SiClN(C(CH3)(NCH(CH3)2))(CH(CH3)2)* → iPr-amd* + SiCl* on the Ni/Si-terminated NiSi(111) surface (iPr-amd: N,N'-diisopropylacetamidinate) was studied in RPBE//rev-vdW-DF2 (remark: the surface itself rearranges), where its activation energy (E_a) relative to the adsorbed reactant state equals 0.73 eV.
Within rev-vdW-DF2, the reaction Ru(cymene)(chd)* → Ru(cyclo[C(C(CH3)2)CHCHC(CH3)CHCH])(chd)* + H* on Ru(0001) precovered with 10.1 H per nm² (1.59 nm² cell, chd: 1,3-cyclohexadiene, cymene: p-cymene) (remark: this method missed its lab check on clean surfaces' barriers; the search may have missed a lower arrangement of the layer) is found to have an activation energy (E_a) relative to the adsorbed reactant state of 0.32 eV and a transition-state destabilization relative to the clean surface, both energies referenced to the gas (positive = less stable) of 0.49 eV.
Within r2SCAN+rVV10//rev-vdW-DF2, the bond scission of adsorbed Co(CH2CHCH2)(CO) that gives Co(CH2CHCH2)* and CO* on the Si-terminated (111) surface of CoSi2 (remark: the same calculation in rev-vdW-DF2 missed its lab check) is found to have an activation energy (E_a) relative to the adsorbed reactant state of 0.38 eV.
the reaction SiClN(C(CH3)(NCH3))(CH3)* → Me-amd* + SiCl* on Si-terminated NiSi2(111) (Me-amd: N,N'-dimethylacetamidinate) was studied in optB88-vdW//rev-vdW-DF2 (remark: the same calculation in rev-vdW-DF2 missed its lab check), where its activation energy (E_a) relative to the adsorbed reactant state equals 0.84 eV.
Within RPBE//rev-vdW-DF2, the splitting of cyclo[C(CH2CH3)(O)CHCHCHCH] into an ethylcyclopentadienyl ligand and atomic oxygen (all adsorbed) on the (111) face of rhodium is found to have an activation energy (E_a) relative to the adsorbed reactant state of 0.55 eV.
Within r2SCAN+rVV10//rev-vdW-DF2, the reaction HN(CH3)2* → CH3NHCH2* + H* on Ni-terminated δ-Ni2Si(100) (axes b < a < c) (remark: the same calculation in rev-vdW-DF2 missed its lab check) is found to have an activation energy (E_a) relative to the adsorbed reactant state of 1.01 eV and an E_TS − E(gas-phase reactant) of -0.68 eV.
the decomposition of chemisorbed or physisorbed TiI4 to surface-bound TiI3 and I on N/Ti-terminated TiN(100) was studied in RPBE//rev-vdW-DF2 (remark: an adsorbed state has a lower form, perhaps behind a barrier; DFT didn't follow the whole path), where its activation energy (E_a) relative to the adsorbed reactant state equals 0.19 eV.
CCHNC* dissociation into CHC* and CN* on Ni(111) was studied in r2SCAN+rVV10//rev-vdW-DF2 (remark: the same calculation in rev-vdW-DF2 missed its lab check), where its activation energy (E_a) relative to the adsorbed reactant state equals 0.94 eV.
the decomposition of SiH3Cl* into SiH2Cl* and H* over Si/Ti-terminated TiSi2(131) in the C54 phase (lattice constants ordered a < b < c) was studied in r2SCAN+rVV10//rev-vdW-DF2 (remark: the same calculation in rev-vdW-DF2 missed its lab check; it probably has a faster way to split), where its activation energy (E_a) relative to the adsorbed reactant state equals 0.01 eV and its E_TS − E(gas-phase reactant) equals -1.60 eV.
the reaction Al(CH3)2ClF* → Al(CH3)2F* + Cl* on Al/Rh-terminated RhAl(110) was studied in optB88-vdW//rev-vdW-DF2 (remark: the same calculation in rev-vdW-DF2 missed its lab check), where its activation energy (E_a) relative to the adsorbed reactant state equals 0.39 eV.
the dissociation of SiClF* into SiF* and Cl* on Si-terminated hexagonal MoSi2(10-11) was studied in r2SCAN+rVV10//rev-vdW-DF2 (remark: the same calculation in rev-vdW-DF2 missed its lab check; the surface itself rearranges), where its activation energy (E_a) relative to the adsorbed reactant state equals 0.46 eV.
Within r2SCAN+rVV10//rev-vdW-DF2, dissociation of adsorbed MoOI2 into MoOI* and I* on Si-terminated Mo3Si(110) (remark: the same calculation in rev-vdW-DF2 missed its lab check) is found to have an activation energy (E_a) relative to the adsorbed reactant state of 0.31 eV.